Simulation summary

Crystal & Case & Functional & Remark & Result \\
\hline
pristine molybdenum (110) substrate & C atom (bonded to 3 H and Hf, and to 2 Mo of the surface) of intact adsorbed HfCp2Me2, coverage = 0.89/nm2 & RPBE ΔSCF on r2SCAN+rVV10 geometries & its lab check passed, but had no case like this; partly dissociated, with a bond stretched by over 18%; at best metastable, as a reacted form is lower & C 1s binding energy (referenced to the Fermi level, calibrated to one measured line) 284.54 eV \\
amorphous SiO$_2$ with 4.1 OH groups/nm² & C atom (in a molecule with no bond to the surface; bonded to 2 C and S) of intact adsorbed PhSH, coverage = 0.69/nm2 & HSE06 ΔSCF on r2SCAN+rVV10 geometries & its lab check passed, but had no case like this; one small patch, and a learned potential made the glass; the surface is metastable, as it has a lower form & C 1s XPS binding energy referred to the vacuum level of the surface before adsorption and calibrated to a single measured peak 290.64 eV \\
pristine ruthenium (0001) substrate & C atom (bonded to 3 H and Al, and to Ru of the surface; one of 2 alike) of intact adsorbed AlHMe2, coverage = 0.99/nm2 & r2SCAN ΔSCF on r2SCAN+rVV10 geometries & its lab check passed, but had no case like this; at best metastable, as a reacted form is lower & C 1s binding energy (referenced to the Fermi level, calibrated to one measured line) 283.35 eV \\
Ir(111)-(2×2) with 0.25 ML of O in fcc sites & C atom (in CHO; bonded to H and O, and to O of the surface) of reacted HCHO (split into CHO (on Ir and O) and H (on Ir)), coverage = 0.98/nm2 & RPBE ΔSCF on r2SCAN+rVV10 geometries & other products may be lower & C 1s binding energy (referenced to the Fermi level, calibrated to one measured line) 286.81 eV \\
clean (0001) face of Al$_2$O$_3$ in the alpha phase & C atom (bonded to 2 H, C and Zn, and to Al of the surface; C-C 1.54 Å, C-Zn 2.18 Å, C-surface Al 2.13 Å) of intact adsorbed ZnEt2, coverage = 0.73/nm2 & r2SCAN ΔSCF on r2SCAN+rVV10 geometries & its lab check passed, but had no case like this; at best metastable, as a reacted form is lower & C 1s XPS binding energy referred to the vacuum level of the surface before adsorption and calibrated to a single measured peak 289.68 eV \\
TiSi$_2$(001) (Strukturbericht C54, clean surface) & C atom (in C3H9Si; bonded to 3 H and Si, and to Ti of the surface) of reacted SiMe3Cl (split into C3H9Si (on Si and Ti) and Cl (on Ti)), coverage = 0.64/nm2 & r2SCAN ΔSCF on r2SCAN+rVV10 geometries & its lab check passed, but had no case like this; the thin slab distorts; the surface is metastable, as it has a lower form; other products may be lower & C 1s binding energy (referenced to the Fermi level, calibrated to one measured line) 284.58 eV \\